First-principles data

Q: What does r²SCAN give for monoclinic lead sesquioxide (P21/c, #14) ([100] axis strained by +3%, remaining dimensions unchanged)?
A: The avg. NN distance rNN is 2.192 Å, the minimum distance from Pb to its nearest neighbors is 2.133 Å and the maximum first-shell Pb–neighbour separation r_max is 3.166 Å.

Task: estimate the r²SCAN result for hexagonal NbTiCN (P-6m2, #187) (in the NbMoCN lattice).
Answer: avg. NN distance rNN 2.200 Å and Ti-site bond length averaged over the 6 nearest neighbours 2.168 Å

Q: What does GGA-PBEsol give for tetragonal Gd2ScInO (P4/mmm, #123) (remark: not the ground state)?
A: The avg. NN distance rNN is 2.491 Å.

Q: What does r²SCAN give for trigonal Ni2CuGa3 (P-3m1, #164) (in the Ni2CuAl3 lattice)?
A: The avg. NN distance rNN is 2.489 Å and the average Ga-site bond length (first coordination sphere) is 2.635 Å.

Task: estimate the r2SCAN+rVV10 result for rhombohedral graphite (carbon) (+3.38% shear, axes [1-100] and [11-20]).
Answer: avg. NN distance rNN 1.403 Å, minimum distance from C to its nearest neighbors 1.403 Å and maximum first-shell C–neighbour separation r_max 1.433 Å

Q: What does r2SCAN+D3(BJ) give for trigonal TaSnSSe3 (P3m1, #156) (+1.5% shear, axes [11-20] and [1-100])?
A: The avg. NN distance rNN is 2.598 Å, the minimum distance from Se to its nearest neighbors is 2.621 Å and the maximum first-shell Se–neighbour separation r_max is 2.668 Å.

Task: estimate the HSE result for monoclinic TlSbF4 (C2, #5) (+2% (001) biaxial strain, out-of-plane dimension fixed).
Answer: avg. NN distance rNN 2.109 Å, minimum distance from F to its nearest neighbors 1.941 Å and maximum first-shell F–neighbour separation r_max 2.069 Å

Task: estimate the HSE result for rhombohedral CaY2SnO6 (R3, #146) (+4.5% (10-10) biaxial strain, out-of-plane dimension fixed).
Answer: avg. NN distance rNN 2.175 Å, minimum distance from O to its nearest neighbors 2.093 Å and maximum first-shell O–neighbour separation r_max 2.687 Å

Q: What does r2SCAN+D3(BJ) give for trigonal TiSnPtS6 (P3m1, #156) (+1.8% shear, axes [1-100] and [11-20])?
A: The avg. NN distance rNN is 2.448 Å, the minimum distance from S to its nearest neighbors is 2.380 Å and the maximum first-shell S–neighbour separation r_max is 2.548 Å.

Task: estimate the r²SCAN result for orthorhombic YTi3 (Cmcm, #63) (in the ScTi3 lattice).
Answer: avg. NN distance rNN 2.883 Å and Y-site bond length averaged over the 12 nearest neighbours 3.011 Å

Task: estimate the r²SCAN result for orthorhombic Sc2ZrN3 (Immm, #71) ([010] axis strained by -1.5%, remaining dimensions unchanged).
Answer: avg. NN distance rNN 2.224 Å, minimum distance from N to its nearest neighbors 2.224 Å and maximum first-shell N–neighbour separation r_max 2.274 Å

Task: estimate the HSE result for rhombohedral Cd3SnS3Te (R3m, #160) (in the Cd3ZnS3Te lattice).
Answer: avg. NN distance rNN 2.582 Å and Sn-site bond length averaged over the 4 nearest neighbours 2.768 Å

Q: What does r²SCAN give for Sn3Ge8Si (P3m1) (+2.25% shear strain between [11-20] and [0001])?
A: The avg. NN distance rNN is 2.496 Å, the minimum distance from Sn to its nearest neighbors is 2.582 Å and the maximum first-shell Sn–neighbour separation r_max is 2.662 Å.

Q: What does HSE give for HgGa4P4Se (R3m) (+1.5% biaxial strain in the (0001) plane, other dimensions held)?
A: The avg. NN distance rNN is 2.403 Å, the minimum distance from Hg to its nearest neighbors is 2.456 Å and the maximum first-shell Hg–neighbour separation r_max is 2.679 Å.

Q: What does r²SCAN give for Ti2Ag (I4/mmm) (-1.5% uniaxial strain along [001], other dimensions held)?
A: The avg. NN distance rNN is 2.813 Å, the minimum distance from Ti to its nearest neighbors is 2.779 Å and the maximum first-shell Ti–neighbour separation r_max is 2.942 Å.

Q: What does r²SCAN give for orthorhombic HfPbO4 (Cmmm, #65) (in the HfSnO4 lattice)?
A: The avg. NN distance rNN is 2.046 Å and the Pb-site bond length averaged over the 6 nearest neighbours is 2.112 Å.

Task: estimate the GGA-PBEsol result for monoclinic AuGa2 (C2/c, #15) (in the AuSn2 lattice).
Answer: avg. NN distance rNN 2.548 Å

Task: estimate the r²SCAN result for rhombohedral AuBiS2 (R-3m, #166) (+1.5% (0001) biaxial strain, out-of-plane dimension fixed).
Answer: avg. NN distance rNN 2.425 Å, minimum distance from Bi to its nearest neighbors 2.856 Å and maximum first-shell Bi–neighbour separation r_max 2.856 Å

Q: What does r²SCAN give for RuGe2 (C2/m) (+1% uniaxial strain along [100], other dimensions held)?
A: The avg. NN distance rNN is 2.502 Å, the minimum distance from Ge to its nearest neighbors is 2.429 Å and the maximum first-shell Ge–neighbour separation r_max is 3.354 Å.

Task: estimate the r²SCAN result for Pb3O4 (Pbam) (+4.5% uniaxial strain along [010], other dimensions held).
Answer: avg. NN distance rNN 2.240 Å, minimum distance from O to its nearest neighbors 2.188 Å and maximum first-shell O–neighbour separation r_max 2.580 Å

Task: estimate the r²SCAN result for wurtzite zinc oxide (P63mc, #186) ([1-100] axis strained by +1%, remaining dimensions unchanged).
Answer: avg. NN distance rNN 1.977 Å, minimum distance from Zn to its nearest neighbors 1.977 Å and maximum first-shell Zn–neighbour separation r_max 1.985 Å

Task: estimate the r²SCAN result for orthorhombic HgZnSTe (I212121, #24) ([001] axis strained by +1.5%, remaining dimensions unchanged).
Answer: avg. NN distance rNN 2.508 Å, minimum distance from S to its nearest neighbors 2.356 Å and maximum first-shell S–neighbour separation r_max 2.632 Å

Q: What does r2SCAN+rVV10 give for SnSb2S2Te2 (R3m) (+2.4% uniaxial strain along [1-100], other dimensions held)?
A: The avg. NN distance rNN is 2.811 Å, the minimum distance from Sn to its nearest neighbors is 2.923 Å and the maximum first-shell Sn–neighbour separation r_max is 3.371 Å.

Task: estimate the r²SCAN result for tetragonal B2NAs (I-42d, #122) (in the B2NP lattice).
Answer: avg. NN distance rNN 1.702 Å and As-site bond length averaged over the 4 nearest neighbours 1.978 Å

Q: What does r²SCAN give for rhombohedral AgCNS (R3m, #160) ([1-100] axis strained by +1.5%, remaining dimensions unchanged)?
A: The avg. NN distance rNN is 1.547 Å, the minimum distance from S to its nearest neighbors is 1.657 Å and the maximum first-shell S–neighbour separation r_max is 1.657 Å.

Task: estimate the r²SCAN result for trigonal HfTi2GeC4 (P3m1, #156) (in the HfTi2SiC4 lattice).
Answer: avg. NN distance rNN 2.006 Å and Ge-site bond length averaged over the 4 nearest neighbours 2.009 Å

Q: What does r²SCAN give for tetragonal GaAsS4 (I-4, #82) (in the AlAsS4 lattice)?
A: The avg. NN distance rNN is 2.197 Å.

Q: What does r²SCAN give for VAu4 (I4/mmm) (+3% biaxial strain in the (001) plane, other dimensions held)?
A: The avg. NN distance rNN is 2.840 Å, the minimum distance from Au to its nearest neighbors is 2.774 Å and the maximum first-shell Au–neighbour separation r_max is 3.023 Å.

Task: estimate the r²SCAN result for tetragonal Hg3Zn4Se7 (I-4m2, #119) (in the Hg3Zn4S7 lattice).
Answer: avg. NN distance rNN 2.392 Å and Se-site bond length averaged over the 4 nearest neighbours 2.435 Å

Q: What does HSE give for monoclinic Ga3Al2As3P2 (Cm, #8) (+2.25% shear, axes [001] and [010])?
A: The avg. NN distance rNN is 2.393 Å, the minimum distance from Ga to its nearest neighbors is 2.370 Å and the maximum first-shell Ga–neighbour separation r_max is 2.461 Å.

Q: What does r²SCAN give for tetragonal HfIr2B2 (I4/mmm, #139) (in the HfCo2B2 lattice)?
A: The avg. NN distance rNN is 2.044 Å and the Ir-site bond length averaged over the 4 nearest neighbours is 2.140 Å.

Task: estimate the GGA-PBEsol result for TaHfSi2P2 (P4mm) (on the lattice of TaNbSi2P2).
Answer: avg. NN distance rNN 2.523 Å and Hf-site bond length averaged over the 9 nearest neighbours 2.653 Å